First-principles data

Hg_Ga in rhombohedral ordered Ga₀.₅Al₁.₅O₃ in R3, No. 146 (1/4 substitution) was studied in PET-OMat-S+D3(BJ) (machine-learned potential), where its substitution energy E_sub equals 6.2 eV.
The (100) surface of Pd2GeSi in Pmn21 (5.2 Å film) was studied in GGA-PBE (remark: doubtful: it includes the strain energy of another functional's geometry), where its surface energy per unit area equals 1.2 J/m².